Computed values

Within hybrid DFT (HSE06), a Mg–Cu defect pair (Mg(Al)–Cu(i)) in α-Al2O3 [R-3c, rhombohedral] (charge +1, spin 1/2, about C1 symmetry, nucleus: O with 4 Al at 1.93 to 2.07 Å and 1 Cu at 1.95 Å, 1.95 Å from the atom with the most spin) is found to have an a_iso(¹⁷O) of -33.5 MHz, an anisotropic part b of the ¹⁷O hyperfine interaction (A∥ = a_iso + 2b) of -14.5 MHz, an e²qQ/h for ¹⁷O of 2.42 MHz, a nuclear quadrupole coupling asymmetry η of 0.57, a Voronoi spin population of the atom of 0.075 electrons and a spin-up minus spin-down s occupation in the atom's PAW sphere of 0.004 electrons.
Within rev-vdW-DF2, CCHCHCHCC adsorbed on Pt(111) (remark: this method missed its lab check) is found to have an energy of formation from CH4(g) and H2(g) of 6.86 eV.
the reaction Al(N(CH3)2)2(acac)* → Al(N(CH3)2)2* + acac* on Al-terminated NiAl(100) (acac: acetylacetonate) was studied in rev-vdW-DF2 (remark: this method puts whole depositions too far uphill), where its reaction energy E_rxn, non-interacting separate adsorbates equals -0.15 eV.
The reaction NH3 → NH2* + H* (dissociative adsorption) on bare GaN(10-10) (0.99 nm² cell) was studied in rev-vdW-DF2//r2SCAN+rVV10 (remark: not checked against measurements), where its reactant adsorption energy (negative if bound) equals -1.49 eV, its reaction energy relative to the separated reactants equals -1.51 eV and its energy of reaction from isolated reactants to product, at the best site identified equals -1.97 eV.
The complex formed by Ga at the Si position and vanadium at the Si position in 4H-SiC (4H polytype, charge -1, spin 1/2, on the hexagonal site of Si and the quasi-cubic site of Si, about Cs symmetry, nucleus: V with 4 C at 1.92 to 1.98 Å, part of the defect and with the most spin) was studied in hybrid DFT (HSE06) (remark: transition-metal guests' couplings missed their lab check; the orbital term is left out, and may be large), where its ⁵¹V principal hyperfine parameter Aii closest to zero equals 28.5 MHz, its second-strongest principal component of the vanadium-51 hyperfine coupling equals 30.1 MHz, its ⁵¹V HFC tensor eigenvalue with the largest absolute value equals -252 MHz and its core-electron contribution to the ⁵¹V Fermi contact coupling equals -252 MHz.
Within ωB97M-V with measured sublimation enthalpies and rev-vdW-DF2's formation energy of the solid, the reaction 1/2 [Cu(iPr-amd)]2(g) + 2 [AlH(CH3)2]2(g) → CuAl(s) + Al(iPr-amd)(CH3)2(g) + 2 Al(CH3)3(g) + 2 H2(g) (iPr-amd: N,N'-diisopropylacetamidinate) (remark: this method missed its lab check) is found to have a reaction enthalpy at 298 K of -1.27 eV.
Within RPBE + harmonic transition-state theory on rescaled r2SCAN geometries and vibrations, I migration by the interstitial mechanism in W [Pm-3n] (under 1 bar each of HI and H2, as if the solution stayed dilute and no compound formed) (remark: not checked against measurements; the small cell strains the interstitial, raising its energy; the small cell strains the saddle, raising its energy) is found to have a log10 permeability in atoms/(m·s) at 100 °C of -152.7, a log10 permeability in atoms/(m·s) at 400 °C of -77.4 and a log10 permeability in atoms/(m·s) at 800 °C of -42.3.
Within DD-r2SCAN + one-dimensional multiphonon theory with HSE06 coupling, a B–vacancy defect pair (B(Ge)–V(Ge)) in Ge (net spin 1 μB at charge -2 and 0 μB at charge -3) (remark: the pair isn't bound at some charges; less sure for a partly filled level; depends on the cell's size; other routes probably dominate; such values missed their lab check badly, and real capture can be far faster) is found to have a direct multiphonon electron capture cross-section at room temperature, charge state -2 of 7.6e-17 cm².
a bilayer of GaSe-type GaInS2 (S-In-Ga-S from the bottom) on PtSe2 in AbC AbbA stacking (sites lettered from the bottom, anions in capitals, strained to a common lattice) was studied in DFT (LDA) (remark: not checked against measurements), where its interlayer gap Δz between the interfacial atomic planes equals 2.708 angstrom, its potential step (top vacuum minus bottom vacuum) equals 481.0 mV, its interlayer C-mode frequency (rigid-layer approximation) equals 19.9 cm^-1 and its rigid-layer breathing mode frequency equals 25.0 cm^-1.
Within PBEsol + Kubo-Greenwood, randomly distributed Co_Si substitutional defects in cubic CoSi2 [Fm-3m, cubic] (5.8 per 100 lattice sites, or 9% of the Si sites, begun with parallel moments, atoms at rest, averaged over directions) is found to have a residual resistivity ρ_↑ of the spin channel parallel to the initial magnetic moments of 210 micro-ohm cm and a spin-down residual resistivity (spin antiparallel to the initial moments) of 300 micro-ohm cm.
the W(NH2)3Cl3 + NH3 → W(NH2)4Cl2 + HCl protolysis transition state in the gas phase (singlet path, step 1 of 2) was studied in ωB97X-V, where its hydrogen–chlorine distance for the bond that the reaction forms equals 2.11 angstrom and its Mayer bond order (MBO) of the H–Cl bond created during the reaction equals 0.13.
Within TASK on r2SCAN geometries, F-doped rutile GeO2 (P42/mnm) with 3.12% of the O sites substituted (2.2×10²¹ cm⁻³) (periodic array of neutral dopants, at the undoped r2SCAN lattice, no spin-orbit coupling) (remark: not checked against measurements) is found to have a free electrons per dopant of 1.